ωB97M-V/SMD//B3LYP-D4 run on the third transition state in the aqueous cleavage of the Si-O bond of Si(OSiH3)(OH)2-OSiH3 (a cluster model of SiO2) by water (helped by NH4⁺), 3 further explicit waters, etchant at 1 mol/L, associative path; at this point: H transfer finished: Si-O Wiberg bond order (bond to the leaving group) = 0.42, q_IAO(central Si) = 1.86 e, intrinsic atomic orbital (IAO) charge of the departing oxygen = -0.91 e
ωB97M-V/SMD//B3LYP-D4 run on TS3 for Si–O bond cleavage in SiF3-OSi(OH)F2 (SiO2 cluster model) by aqueous HF2⁻, 3 further explicit waters, etchant at 1 mol/L, associative path; at this point: Si-O breaks and H transfer finished: Si-O Wiberg bond order (bond to the leaving group) = 0.04, q_IAO(central Si) = 2.09 e, intrinsic atomic orbital (IAO) charge of the departing oxygen = -0.93 e
r²SCAN on r²SCAN+rVV10 geometries run on free-standing (001) slab of monoclinic (P21/c) ZrO2 with 6 cation layers, with 1 × (O replaced by 2 Cl) on each face per 27 Å² cell (remark: not checked against measurements) finished: E_surf (mean of both faces, relative to the crystal and free HCl and H2O at 0 K) = 0.64 J/m², energy with respect to the bulk monoclinic (P21/c) phase and isolated HCl and H2O molecules at 0 K = 178.4 meV per cation, E_sub per substitution of 2 Cl for one O on the pristine slab, using HCl and producing H2O (negative when energetically favoured) = -1.577 eV, magnitude of the vacuum-level offset between the two faces = 0.00 eV
optB88-vdW//r²SCAN+rVV10 run on bare TiN(100) slab, reaction [C4H9O3P]H* + Ru(EtCp)2 → [C4H9O3P]Ru(EtCp)* + EtCpH (Ru(EtCp)2 = bis(ethylcyclopentadienyl)ruthenium) at a full inhibitor layer of butylphosphonic acid (bound by BuPO3H2 → PC4H10O3* + ½ H2; 5.6 per nm²), 1.78 nm² cell (remark: not checked against measurements; from a constrained structure, not a true saddle; its electronic state is in doubt) finished: surface reaction barrier starting from the adsorbed state = 9.39 eV
a collision-limit estimate on ωB97M-V//PBE0-D3(BJ) run on gas-phase reaction HfCp2(NEtMe)2 → HfCp2(NEtMe) + NEtMe (remark: not checked against measurements) finished: log10 of an upper bound on the high-pressure rate constant in s⁻¹ at 200 °C = -13.4, log10 of an upper bound on the high-pressure rate constant in s⁻¹ at 300 °C = -7.4, log10 of an upper bound on the high-pressure rate constant in s⁻¹ at 400 °C = -3.2
TASK on r²SCAN+rVV10 geometries run on ferroelectric Pca2_1 Hf0.5Zr0.5O2(001) film sandwiched between C-terminated TiC(111) electrodes under short-circuit conditions, 8 cation planes thick, ordered alloy, rock-salt TiC strained to fit the film, single domain, polarization counted from cubic fluorite (remark: the same calculation in HSE06 missed its lab check; an electrode reconstructed; an interface reacted) finished: electron Schottky barrier height with polarization pointing away from the interface = 2.39 eV, E_C − E_F at the interface that the polarisation points towards = 2.62 eV, hole SBH at the interface on the tail side of the polarization vector = 3.00 eV, p-type SBH (polarization into the interface) = 2.77 eV
r²SCAN+rVV10 run on polar orthorhombic ZrO2 (space group 29) with cation-site Tm at 12.5% and compensating O vacancies on 3.12% of the O sublattice, stress-free, one quasi-random Zr28Tm4O62 cell, single domain, axis 1 the long one and 3 along the polarization as counted from fluorite (remark: not checked against measurements; functionals disagree widely) finished: piezoelectric charge constant d33 = -0.8 pm/V, film piezoelectric modulus d33,f under substrate clamping, along c = -1.26 pm/V
r²SCAN-D4/SMD//B3LYP-D4 run on the aqueous oxidation of the Si-Si bond of Si(OH)F2-SiH3 (a cluster model of silicon) by peracetic acid, 3 further explicit waters, etchant at 1 mol/L, multistep oxidation (remark: this method missed its lab check; the change with temperature is unreliable) finished: decadic logarithm of the Eyring–Polanyi rate per bond in s⁻¹ at 80 °C with etchant at 1 mol dm⁻³ = 6.2
rev-vdW-DF2 run on SiClOC(CH3)(CHC(CH3)(O))_ad → acac_ad + SiCl_ad on RhSi(011) (MnP prototype, Si termination, b < a < c), acac: acetylacetonate (remark: this method missed its lab check) finished: intrinsic activation energy of the surface step, from the adsorbed reactant = 1.35 eV
r2SCAN run on a-InGaZnO (In:Ga:Zn = 10:1:1), In atom (bonded to 5 O; 3.59 Å from the defect) at an O vacancy (charge 0; the missing O was bonded to 2 In and 1 Ga; nearest metals Ga at 1.8 Å, In at 2.1 Å, In at 2.6 Å, In at 3.1 Å and In at 3.2 Å) (remark: not checked against measurements; a learned potential made the glass; it may ionize in a larger cell; with the core hole its sign may differ) finished: initial-state contribution to the In 1s binding energy shift from the average over In atoms in the defect-free film = -0.22 eV, initial-state In 1s core-level shift (CLS) from the same atom's binding energy in the pristine structure = 0.00 eV
r²SCAN+rVV10 run on free-standing wurtzite (P6_3mc) AlN(0001) slab with 6 cation layers, 2×2 cell, with 2 × (F⁻ added on the positive face and H⁺ added on the negative face) per 33 Å² cell (remark: not checked against measurements) finished: mean nearest-neighbor cation–anion distance in cation layer 1 from the polarization's positive face = 1.808 Å, mean nearest-neighbor cation–anion distance in cation layer 2 from the polarization's positive face = 1.869 Å, mean nearest-neighbor cation–anion distance in cation layer 3 from the polarization's positive face = 1.869 Å, mean nearest-neighbor cation–anion distance in cation layer 4 from the polarization's positive face = 1.870 Å, mean nearest-neighbor cation–anion distance in cation layer 5 from the polarization's positive face = 1.868 Å, mean nearest-neighbor cation–anion distance in cation layer 6 from the polarization's positive face = 1.858 Å
B2GP-PLYP-D3(BJ)//ωB97X-D3(BJ) run on the gas-phase dissociation Si(OH)(OEt)3 → Si(OEt)3 + OH (remark: not checked against measurements) finished: BDE(0 K) = 5.83 eV